| Formula | System | Theory | Remark | Result |
|---|---|---|---|---|
| a free-standing (011) film of 12 cation layers cut from polar orthorhombic (Pca21) ZrO2 | polar axis c, with 3 H2O taken up on each face and 1 × (H⁺ taken off on the positive face and H⁺ added on the negative face) per 38 Å² cell | r2SCAN+rVV10 | not checked against measurements; rough, as the bare film leaves this phase | energy change per cell on H$_2$O uptake, relative to the bare film (negative if favourable) -8.229 eV |
| unsupported 6-cation-layer HfO$_2$ (110) slab cleaved from the tetragonal P42/nmc phase | indexed in a 3.6 × 3.6 × 5.2 Å basis, double-sided H$_2$O adsorption, 3 per side per 26 Å² cell | LDA on r2SCAN+rVV10 geometries | the same calculation in r2SCAN+rVV10 missed its lab check; the bare film was held to its symmetry | E$_{ads}$ per H$_2$O on the clean slab (negative if exothermic) -1.858 eV |
| polar o-phase (Pca21) Hf$_{0.5}$Zr$_{0.5}$O$_2$ (010) film with 2 layers of metal ions and vacuum on both sides | P ∥ c, alternating Hf/Zr planes, 2 H$_2$O(ads)/27 Å² on each face | HSE06 on r2SCAN+rVV10 geometries | the same calculation in r2SCAN+rVV10 missed its lab check; rough, as the bare film leaves this phase | E$_{ads}$ per H$_2$O on the clean slab (negative if exothermic) -1.332 eV |